DFT results

crystal & space group & functional & volume [Å³/atom] \\
\hline
tin niobium telluride Sn$_{2}$NbTe$_{6}$ & C2/m, No. 12 & rev-vdW-DF2 & 31.8 \\
TaSi$_{3}$CGe$_{3}$ & R3m, No. 160 & r2SCAN & 18.8 \\